DFT results

According to hybrid DFT (HSE06), Te substituting for Br (site 2 of 2) in K2SrSnBr6 (R3) (16.7% Te) (remark: doubtful) has a calculated widest gap near the Fermi level of 0.620 eV, a net spin moment of the cell of 0.333 μB and a largest spin moment on one atom of 0.194 μB.
According to DFT (PBEsol), rhombohedral Pb3CdS2Se2 (No. 166) has a volume of 25 Å³/atom.
At the HSEsol level, Ag on the Pd site (site 2 of 3) in orthorhombic Y2Pd4CuGa3 (No. 21) (1 out of 12) shows a density of states within about 0.4 eV of the Fermi level of 0.411 states/eV per atom.
At the DFT (PBEsol) level, Mo on the Mn site (site 1 of 3) in rhombohedral MnGa (No. 166) (1 out of 13) shows a substitution energy of 0.5 eV.
At the DSH level, a neutral Na vacancy (site 2 of 2) in trigonal Na3MoCl6 (No. 163) (supercell of 40 atoms) shows a calculated widest gap near the Fermi level of 3.128 eV, a calculated gap between filled and empty levels of 0.482 eV, a net spin moment of the cell of 11 μB and a largest spin moment on one atom of 2.395 μB.
At the hybrid DFT (HSE06) level, Nb substituting for Sc (11-fold site) in Sc5Ga2Si (Fmmm) (1 in 20) shows a density of states within about 0.4 eV of the Fermi level of 0.643 states/eV per atom.
At the DFT (r2SCAN) level, Fe on the Mn site in hexagonal YMn6Sn6 (No. 191) (1 out of 18) shows a substitution energy of 0.2 eV.
According to DFT (PBEsol), monoclinic ZnIn5Ga4 (No. 12) has a formation energy of 0.0 eV/atom.